Calculated properties

crystal & space group & method & result \\
\hline
La2YPt & Pnma & DFT-r2SCAN & site moments (La) 0.05 μB; site moments (Y) 0.04 μB \\
Rb2Pu2ZrSe6 & C2/m & r2SCAN+rVV10 & site moments (Pu) 4.80 μB; site moments (Zr) 0.05 μB \\
rhombohedral NaPu₃Br₈ & R3̄m & r2SCAN+rVV10 & site moments (Pu) 5.30 μB \\
Cu$_{6}$AmO$_{8}$Cl & Fm$\bar{3}$m, #225 & r2SCAN+U & site moments (Am) 4.58 μB \\